Computed values

Calculations on Sc2Fe5CoB2 (P4/mbm, tetragonal) with PBE yield a highest spin moment of any atom of 1.810 μ_B.
Calculations on ScBN2 (Pmma) with LDA yield a CBM effective mass of 0.32 m0.